DFT results

Task: estimate the r2SCAN+rVV10 result for the etch step (*CH2)SiF(CH3)2 + H2O(g) → *CH3 + SiF(CH3)2(OH)(g) (H2O breaking the last Si-C back bond) on α-cristobalite SiO$_2$(101) slab terminated by 4.9 single Si–OH groups per nm² of surface (1.63 nm² slab model).
Answer: Si-O distance at the transition state (a bond that the reaction forms) 1.85 Å, C-H distance at the transition state (a bond that the reaction forms) 1.31 Å, scissile O–H bond length in the transition structure 1.31 Å, scissile Si–C bond length in the transition structure 2.22 Å and lower-bound value of the transition structure's imaginary frequency 1028 cm⁻¹